Formula & Symmetry & Functional & Remark & Result \\
\hline
VCl2 & Pmmn & r²SCAN+rVV10 & - & net magnetization 0.00 μB/atom \\
VLi$_{2}$S$_{2}$ & P-3m1 & r²SCAN & - & maximum local magnetic moment 2.45 Bohr magnetons; magnetisation μ$_{0M}$ 0.00 T \\
Al$_{3}$FeMg$_{2}$S$_{8}$ & R3m & r²SCAN & - & cell volume per atom 18.8 Å³/atom \\
ZrLu$_{2}$O$_{4}$Te & P4/mmm & r²SCAN & - & cell volume per atom 15.2 Å³/atom \\
Zr$_{5}$Sb$_{3}$S & P6$_{3}$/mcm & r²SCAN & - & cell volume per atom 21.0 Å³/atom \\
NbIn$_{2}$KS$_{4}$ & I-42m & G0W0 with the Bethe-Salpeter equation (from r²SCAN) & estimated for the indirect exciton, with the direct one at 2.65 eV & theoretical optical gap E$_{opt}$ from G_0W_0 plus the Bethe-Salpeter equation 2.47 eV \\
BaSrPdH6 & Aea2 & r²SCAN & - & net magnetization 0.00 μB/atom \\
Rb3Cl2 & R-3m & optB86b-vdW & - & ΔH$_{f}$ -1.69 eV per atom \\
ordered Mg$_{0.5}$Zn$_{0.5}$P$_{2}$ & P2$_{1}$/c & a fit to the RPA's screening (on r²SCAN's bands) & - & inverse screening length 1.20 Å⁻¹ \\
AcOF & R-3m & HSE & - & theoretical minimum direct energy gap 5.87 eV \\
LiCuTa2O6 & R3 & r²SCAN & - & ρ$_{calc}$ 8.14 g/cm³; energy relative to the most stable decomposition products 50 meV atom⁻¹; cohesive energy 6.43 eV per atom \\
WTaMnO$_{6}$ & P4$_{2}$nm & r²SCAN+U & - & ΔH$_{f}$ -2.56 eV per atom \\